According to DFT-PBEsol, AlB7Sb8 [Imm2] has a mixing energy relative to AlSb and BSb in the P42/mnm structure of 101.9 meV/atom.